DFT results

RPBE//r2SCAN+rVV10 run on α-AlF3(11-20), reaction Al* + F* + C2H6(g) → Al(C2H5)* + HF(g) at a top Al atom (originally bonded to 5 F), 1.39 nm² cell (remark: not checked against measurements) finished: energy of reaction for ligand uptake = 2.05 eV